First-principles data

At the PBEsol ΔSCF on r²SCAN+rVV10 geometries level, an O atom (bonded to H, and to 3 Mo of the surface) of intact adsorbed OH on bare Mo(110) (coverage 0.89 per nm²) shows a binding energy of the O 1s photoemission line (zero at the Fermi level, calibrated using one measured line) of 532.51 eV.

According to HSE06 (partly with r²SCAN force constants) + T-matrix and Boltzmann transport, a substitutional magnesium impurity at the tin site (MgSn) in cassiterite (tin(IV) oxide) (direction-averaged, q = -2, n_def = 1e20 cm⁻³, carrier-phonon scattering not included) (remark: the same calculation in r2SCAN missed its lab check on dopants that give free carriers; the defect's scattering is probably a little low) has a lattice thermal conductivity reduction at room temperature of 20 % and an added lattice thermal resistivity Δ(1/κL) at room temperature of 5.3 m K/kW.

According to transition-state theory on optB88-vdW//r²SCAN+rVV10, the reaction OH* + HCOOH → O2CH* + H2O on a-Al2O3 (7.2 OH/nm²) (1.11 nm² slab cell, gas phase at 10 Pa) (remark: r2SCAN+rVV10 missed its lab check on sticking probabilities; includes a surface proton's move; one patch of a glass that a learned potential made; the slab has a lower form; with estimated vibrations) has an Arrhenius activation energy of the surface reaction starting from the adsorbed state at 250 °C of 0.25 eV and a log10 of the forward rate constant from the adsorbed state (s⁻¹) at 250 °C of 10.7.

At the PBEsol level, Rh adatom (single) on Rh(111), top layer Rh_3Mg in composition (remark: the added element's arrangement is assumed) shows a dTS(ad–Rh), shortest, lowest-barrier hop of 2.32 Å, a vertical distance above the clean surface's outermost atom at the saddle of the minimum-barrier hop of 1.57 Å, a net Bader charge at the saddle point of the lowest-energy hopping path of -0.33 e and a magnitude of the adatom's Hirshfeld spin moment at the transition state of the lowest-barrier hop of 0.00 μB.

At the r²SCAN+rVV10//rev-vdW-DF2 level, solid Hf(acac)3(OiPr) (molecular crystal, space group Pna21, 4 formula units per primitive cell, hypothetical packing copied from the Zr analogue) (remark: the same calculation in rev-vdW-DF2 missed its lab check on differences between like compounds) shows a static sublimation energy without vibrational contributions of 160.4 kJ/mol and a sublimation enthalpy at 298 K, estimated as the static lattice energy magnitude minus 2RT of 155.4 kJ/mol.

According to HSE06 on r²SCAN geometries, a Ga atom (bonded to 5 O; 3.18 Å from the defect) at interstitial H (charge -1; as H on metal; nearest metals Ga at 1.5 Å, Ga at 1.9 Å, Ga at 2.9 Å, Ga at 3.2 Å and Ga at 3.3 Å) in amorphous Ga2O3 (remark: such values missed their lab check; a learned potential made the glass; usually not the lowest form at this charge) has a C_Q(⁷¹Ga) of -20.8 MHz.

At the r²SCAN+rVV10 level, a wurtzite Al0.75Sc0.25N(0001) film sandwiched between N-terminated ZrN(111) electrodes under short-circuit conditions (8 cation layers thick, ordered alloy with zigzag minority-cation chains, rock-salt ZrN strained to match the film, single domain) (remark: this method missed its lab check; an electrode reconstructed; an interface reacted; includes any change in the interface's bonding) shows a ΔφBn on switching P from pointing toward the electrode to pointing away from it of 0.57 eV, a thick-film-scaled ΔΦB for electrons (P away from electrode − P toward electrode) of 0.60 eV and an effective screening length λ_eff of 0.023 Å.

According to LAK on r²SCAN geometries, an O atom (neighbours Ga at 1.81 Å (which has 4 O), Zn at 1.99 Å (4 O), Zn at 2.05 Å (4 O), Zn at 2.06 Å (3 O); 2.8 Å from the defect) at an O vacancy holding one H (charge +1; as H on metal; the missing O was bonded to 1 Ga and 2 Zn; nearest metals Ga at 1.9 Å, Zn at 2.1 Å, Zn at 2.2 Å, Zn at 3.0 Å and Ga at 3.0 Å) in low-density non-crystalline InGaZnO4 (mass density 5.24 g/cm³) (remark: such values missed their lab check; a learned potential made the glass; includes a lasting rearrangement of the glass) has an oxygen-17 quadrupolar coupling C_Q of -2.60 MHz and a quadrupolar asymmetry of 0.78.